Calculated properties

[PBEsol] Hf2TiSiC4 [P3m1, #156]: bulk modulus = 166 GPa
[HSE06] Lu2ZnIn [I4/mmm]: volume = 23.4 Å³/atom